{"formula": "Ga-terminated GaAs(001) capped with Al2O3", "case": "O atom (bonded to 1 Al at 1.78 Å and 2 Ga at 1.87 to 2.08 Å; 2.1 Å from the defect's centre; 0.4 Å into the amorphous Al2O3 from the interface) at a Ga dangling bond (backed by two As and one O) (charge -1; 0.1 Å into the GaAs from the interface) in a stack", "xc": "HSE06 ΔSCF", "remark": "atoms' shifts narrowly missed their lab check; one small model of the interface", "O 1s BE shift vs. the same atom without the defect [eV]": -1.08}
{"formula": "clean Si(001)-(2×1) under +3.0% biaxial strain", "case": "neutral In atom on Si's site, 2.51 nm² simulation cell", "xc": "rev-vdW-DF2//r2SCAN+rVV10", "remark": "r2SCAN+rVV10 missed its lab check; a bare dimer is flat rather than buckled in some state; a structure isn't fully relaxed; includes a rearrangement of the surface; its electronic state is in doubt; on this stretched face a flat dimer may be lower; the reference has a trapped carrier, so it depends on that one's depth", "second-layer (first subsurface layer) segregation energy, referenced to the ninth layer, negative if favourable [eV]": -0.82, "third-layer segregation energy under a dimer row, referenced to the ninth layer, negative if favourable [eV]": -0.92}
{"formula": "CCCO* on Rh(100)", "xc": "RPBE//rev-vdW-DF2", "remark": "the same calculation in rev-vdW-DF2 missed its lab check", "formation energy relative to CH4(g), H2O(g) and H2(g) [eV]": 5.19}
{"formula": "bare monoclinic-phase HfO2 (001) substrate", "case": "surface Hf atom (bonded to 5 O, and to F of the adsorbate; 0.9 Å below the adsorbate-free surface's top heavy atom) beside intact adsorbed CHF3, coverage 0.95 × 10¹⁴ cm⁻²", "xc": "r2SCAN ΔSCF on r2SCAN+rVV10 geometries", "remark": "its lab check passed, but had no case like this; the surface is metastable, as it has a lower form; a bond of the surface opens; less sure for a transition metal in a compound", "Hf 4f7/2 core-level shift with respect to the substrate line [eV]": -0.10, "initial-state contribution to the Hf 4f7/2 core-level shift relative to the substrate peak [eV]": -0.30, "final-state (screening) contribution to the Hf 4f7/2 binding energy shift from the substrate line [eV]": 0.20}
{"formula": "reactant adduct in the vapor-phase protolysis step WO(NH2)3F + NH3 → WO(NH2)4 + HF", "case": "S = 0", "xc": "PBE0-D3(BJ)//ωB97X-D3(BJ)", "remark": "not checked against measurements", "298 K enthalpy referenced to the isolated reactants [kJ mol⁻¹]": -24.4}
{"formula": "reaction SiH3CH3* → SiH2CH3* + H* on Si-terminated PtSi(011) (axes b < a < c) precovered with 17.7 Pt per nm²", "case": "periodic surface cell of 1.58 square nanometres", "xc": "optB88-vdW//rev-vdW-DF2", "remark": "the same calculation in rev-vdW-DF2 missed its lab check on clean surfaces' barriers; an adsorbed state may be short-lived; it may split as it lands; no saddle was found on the path", "E_max(proposed path) − E(adsorbed reactant) [eV]": 0.00}
{"formula": "α-cristobalite SiO2(101) at a hydroxyl coverage of 4.9 nm⁻² (one OH per silanol Si)", "case": "reaction O-H* + SnMe(NMe2)3 → O-SnMe(NMe2)2* + HNMe2 (first ligand exchange), computational cell spanning 1.63 nm^2", "xc": "HSE06-D3(BJ)//r2SCAN+rVV10", "remark": "not checked against measurements", "E_ads before reaction (negative = bound) [eV]": -1.42, "energy of reaction ΔEr (reactants and products both separated) [eV]": -1.45, "reaction energy from separated reactants to separated products at the most favorable site found [eV]": -1.52, "energy of the adsorbed products relative to the separated reactants, prior to desorption [eV]": -1.88, "desorption energy of the gaseous byproduct [eV]": 0.43}
{"formula": "amorphous ternary oxide containing indium and zinc in a mole ratio of 1 to 1", "case": "O atom (bonded to 2 In and 1 Zn; 3.37 Å from the defect) at an O vacancy with one H 3.6 Å away (charge -1; as H on metal; the missing O was bonded to 1 In and 3 Zn; the metals nearest to the vacant site are In at 2.0 Å, Zn at 2.1 Å, In at 2.4 Å, In at 2.6 Å and Zn at 3.1 Å)", "xc": "DFT (r2SCAN)", "remark": "such values missed their lab check; a learned potential made the glass; it may ionize in a larger cell; metals trap two of the electrons, and in HSE06 such forms are almost never as stable as charge +1", "oxygen-17 quadrupolar coupling C_Q [MHz]": 4.98, "η (EFG)": 0.61}
{"formula": "interstitial O near the interfaces of the Hf0.5Zr0.5O2/SiO2 stack on Si(001)", "case": "4.6 Å into the amorphous Hf0.5Zr0.5O2 from interface 3, the second interface of SiO2 with Hf0.5Zr0.5O2, bonded to 1 Hf + 2 Zr at charge -2", "xc": "hybrid DFT (HSE06)", "remark": "one site in one model", "net spin polarization N↑ − N↓ in charge state -2 [Bohr magnetons]": 0.00, "O–Zr bond length, the shortest bond of the O atom, in charge state -2 [Å]": 2.070, "intrinsic atomic orbital (IAO) partial charge of O in charge state -2 [e]": -0.79}
{"formula": "amorphous oxide with a metal composition of In:Ga:Zn = 10:1:1", "case": "O atom (bonded to 4 In at 2.10 to 2.28 Å), non-defective cell, melt-quench realization 7", "xc": "r2SCAN with semicore states", "remark": "such values missed their lab check; a learned potential made the glass", "oxygen-17 quadrupolar coupling C_Q [MHz]": 1.64}
{"formula": "loss of N(CH3)2 from adsorbed Al(N(CH3)2)Br, giving AlBr* + N(CH3)2* on Al-terminated D023-ZrAl3(110)", "xc": "r2SCAN+rVV10//rev-vdW-DF2", "remark": "this method puts whole depositions too far uphill", "ΔE of reaction with adsorbates at infinite separation [eV]": 0.10}
{"formula": "hexagonal lanthana", "case": "Ge–Y complex (Ge_{La}–Y_{La}), net charge +1 e", "xc": "DFT (r2SCAN)", "QTAIM charge of a single O atom 1.1 Å away from the defect centre [e]": -1.40, "QTAIM charge of a single O atom 2.0 Å away from the defect centre [e]": -1.34, "average net Bader charge of 2 oxygen atoms at a distance of 2.7 Å from the defect centre [e]": -1.40, "average net Bader charge of 2 oxygen atoms at a distance of 3.0 Å from the defect centre [e]": -1.35, "average net Bader charge of 2 oxygen atoms at a distance of 3.2 Å from the defect centre [e]": -1.45, "average net Bader charge of 2 lanthanum atoms at a distance of 3.2 Å from the defect centre [e]": 2.10}
{"formula": "O vacancy with 2 N in place of 2 O beside it near the interface of monoclinic HfO2(001) on amorphous SiO2", "case": "distance to interface 1 = 0.7 Å, in m-HfO2", "xc": "HISS", "remark": "one site in one model; a metastable level in HSE06; a nearby site is lower; a lower state of another sort isn't counted; the same calculation in HSE06 missed its lab check", "(+3/+2) charge transition level above the VBM of monoclinic HfO2 [eV]": 1.65, "(+2/+1) charge transition level above the VBM of monoclinic HfO2 [eV]": 2.79}
{"formula": "N on O's site near the interface of amorphous Al2O3 on amorphous InGaZnO4", "case": "2.7 Å into the amorphous InGaZnO4 from interface 2, at a site bonded to 1 Ga + 2 In + 1 Zn", "xc": "hybrid DFT (HSE06)", "remark": "one site in one model; the defect moves or rebonds away from this site; not converged with the cell's size; an unsure charge correction; this method missed its lab check; includes rebonding", "vertical charge transition level above the VBM of amorphous InGaZnO4 (charge +5 → +4) [eV]": 2.89, "Franck-Condon relaxation energy in charge state +4 after the vertical transition from +5 [eV]": 1.56, "ΔQ (+5/+4) [amu^½ Å]": 7.0}
{"formula": "YCl3 + SiH2Cl2 → Y(SiHCl2)Cl2 + HCl (silylation, gas phase)", "xc": "ωB97M-V//ωB97X-D3(BJ)", "remark": "not checked against measurements; a species has a lower isomer; an atom bridges the metal and another atom in the product", "ΔHr(T = 298 K) [kJ mol⁻¹]": 155.3, "reaction free energy ΔG at 100 °C and 1 bar [kJ mol⁻¹]": 157.2, "reaction free energy ΔG at 200 °C and 1 bar [kJ mol⁻¹]": 158.2, "reaction free energy ΔG at 300 °C and 1 bar [kJ mol⁻¹]": 159.0, "reaction free energy ΔG at 400 °C and 1 bar [kJ mol⁻¹]": 159.9}
{"formula": "ordered inverse spinel zinc orthostannate", "sg": "No. 91", "case": "W atom occupying a Sn lattice site", "xc": "DFT (r2SCAN)", "tungsten Bader net charge at a total defect charge of +2 [e]": 3.11}